Calculated properties

Q: What does GGA-PBE give for P substituting for Si (site 2 of 2) in TaSi4C5 in Imm2 (25% P)?
A: The DOS within ~0.4 eV of EF is 0.234 states/eV per atom.

Task: estimate the PW91 result for the (0 0 1) face of iron diantimonide in Pnnm, orthorhombic (7.8-Å-thick slab) (remark: doubtful: it includes the strain energy of another functional's geometry).
Answer: surface energy γ 1.10 J m-2

Task: estimate the GGA-PBEsol result for MgCd3Te4 in R3m.
Answer: length of lattice vector a 4.583 Å, c 44.80 Å, density 5.330 g/cc, average nearest-neighbor distance 2.801 Å and minimum distance between any two atoms 2.790 Å

Q: What does LDA give for the (1 1 0) face of IrSbS in Pmn21, orthorhombic (12.1-Å-thick slab)?
A: The valence band maximum below the vacuum level is 5.14 eV.

Q: What does PET-OMat-S (machine-learned potential) give for a neutral vacancy on the N sublattice (site 3 of 4) in ordered Ga0.75Al0.25N in P3m1, trigonal (32-atom supercell, referenced to the pure elements)?
A: The E_f is 4.17 eV.

Task: estimate the GGA-PBEsol result for Ge incorporated on the N sublattice (site 1 of 6) in Ga5AlN6 in P3m1, trigonal (1 out of 24).
Answer: calculated HOMO-LUMO energy gap ΔEHL 0.000 eV

Q: What does LDA give for an ultrathin sheet of silver(I) nitrite in Imm2, orthorhombic (1L)?
A: The cleavage energy Ecl is 0.52 J m-2.

Q: What does LDA give for NbSiC2 in P63mc, hexagonal?
A: The length of lattice vector a is 3.181 Å, the c is 10.90 Å, the density is 5.041 g/cc, the average nearest-neighbor distance is 1.940 Å and the minimum distance between any two atoms is 1.902 Å.